First-principles data

We ran HSE06 on the (11-20) face of ZrAuGa in #186 (film thickness 8.7 Å) (remark: doubtful: it includes the strain energy of another functional's geometry) and found that its surface energy γ is 1.93 J m-2.
When the (110) face of Mg3RhCu2 in #123 (film thickness 4.4 Å) is calculated with HISS (remark: doubtful: it includes the strain energy of another functional's geometry), the surface energy γ is 1.25 J m-2.
When the (100) surface of HfSeTe in F-43m (9.7 Å film) is calculated with HISS (remark: doubtful: it includes the strain energy of another functional's geometry), the surface energy γ is 0.76 J m-2.
When the (101) face of L10 VIr in #123 (film thickness 17.4 Å) is calculated with MS-PBEl (remark: doubtful: it includes the strain energy of another functional's geometry), the surface energy γ is 2.42 J m-2.
We ran r2SCAN on the (100) face of BaPt2Zn2 in #139 (film thickness 6.5 Å) and found that its surface energy γ is 0.96 J m-2.
We ran LDA on the (100) face of Zr2Si in #139 (film thickness 7.7 Å) (remark: doubtful: it includes the strain energy of another functional's geometry) and found that its surface energy γ is 2.21 J m-2.
When the (100) surface of CaLa5Au6 in Immm (7.9 Å film) is calculated with HSE06 (remark: doubtful: it includes the strain energy of another functional's geometry), the surface energy γ is 0.75 J m-2.
We ran PBEsol on the (10-10) face of La3IrNi2Sn3 in #189 (film thickness 19.2 Å) and found that its surface energy γ is 1.21 J m-2.
We ran r2SCAN on the (110) face of La5PtZn4 in #123 (film thickness 10.5 Å) and found that its surface energy γ is 0.81 J m-2.
We ran PET-OMat-S (machine-learned potential) on the (100) face of ScFe4As2 in #136 (film thickness 10.4 Å) and found that its surface energy γ is 1.52 J m-2.
We ran PBEsol on the (110) face of RbAlO2 in #122 (film thickness 15.8 Å) and found that its surface energy γ is 1.19 J m-2.
We ran r2SCAN on the (010) face of W2Ga2Al7 in #12 (film thickness 8.1 Å) and found that its surface energy γ is 1.38 J m-2.
When the (10-10) face of Ta2NbP3 in #155 (film thickness 9.9 Å) is calculated with PET-OMAD-S (machine-learned potential), the surface energy γ is 2.55 J m-2.
When the (100) face of CaPtH4 in #71 (film thickness 5.8 Å) is calculated with r2SCAN, the surface energy γ is 0.70 J m-2.
We ran PBEsol on the (100) face of ZrCoBC in #129 (film thickness 8.4 Å) and found that its surface energy γ is 3.13 J m-2.
When the (100) face of Nb2RuSi2 in #127 (film thickness 9.1 Å) is calculated with PBEsol, the surface energy γ is 2.87 J m-2.